1. rhombohedral TaTe₂H (space group R3m), neutral hydrogen self-interstitial, 28-atom supercell: HSE06+D3(BJ) calculated widest gap near the Fermi level 1.469 eV, calculated gap between filled and empty levels 0.000 eV
2. Hf4ZrS8Te2 (space group C2/m), sheet, 2 layers: r2SCAN+D3(BJ) ionization potential 5.2 eV
3. tetragonal Pt₄AgCu₅ (space group P4/mmm): PET-MAD-S 1.6 (machine-learned potential) shear modulus (Hill average) 61.09 GPa, Young's modulus (Hill average) 163.3 GPa, elastic constant C11 252.5 GPa, elastic constant C12 110.1 GPa, elastic constant C13 147.0 GPa, elastic constant C33 190.6 GPa
4. orthorhombic NiP₂ (space group Pnnm), silver on the nickel site, x_Ag = 25%: LDA density of states within about 0.4 eV of the Fermi level 0.376 states/eV per atom